Simulation summary

amorphous InGaZnO4 of low density (5.24 g/cm³), O atom (neighbours Ga at 1.85 Å (which has 4 O), Zn at 1.93 Å (4 O), In at 2.17 Å (6 O); 3.27 Å from the defect) at an O vacancy (charge 0; the missing O was bonded to 1 Ga and 2 Zn; nearest metals Ga at 1.6 Å, Zn at 1.7 Å, Zn at 2.1 Å, Zn at 2.9 Å and Ga at 3.0 Å)
functional: LAK on r²SCAN geometries
remark: such values missed their lab check; a learned potential made the glass; includes a lasting rearrangement of the glass
nuclear quadrupole coupling constant C_Q of ¹⁷O: 3.87 MHz
quadrupolar asymmetry parameter η_Q: 0.40